Calculated properties

rev-vdW-DF2 gives a neutral vanadium vacancy in vanadium platinum silicide VPtSi (space group F-43m) (24-atom cell, from the pure elements) (remark: doubtful: it includes the strain energy of another functional's geometry) an E_f of 0.03 eV.